Simulation summary

## trigonal Nb2Cr3Mo4 in P-3m1
TM results
remark: doubtful: it includes the strain energy of another functional's geometry
heat of formation: 0.1 eV atom⁻¹

## rhombohedral Pb7S6Te in R-3m
GGA-PBEsol results
heat of formation: -0.5 eV atom⁻¹